formula; case; method; remark; initial-state Bader charge of C (no core hole) [e]; final-state Bader charge of C, including the core-hole charge [e]; adsorbate Bader electron gain in the core-hole state (overstates charge transfer); highest minus lowest initial-state C 1s core-level shift (CLS) among like atoms [eV]
fluorinated monoclinic HfO2(001), with 7.6 bridging F per nm²; "C atom (bonded to 3 H and N; one of 2 alike) of intact adsorbed SiMe3(NMe2), coverage 0.95 per nm²"; r2SCAN on r2SCAN+rVV10 geometries; "one of several forms of this termination; the surface is metastable, as it has a lower form"; 0.23; -0.81; 0.11; 0.25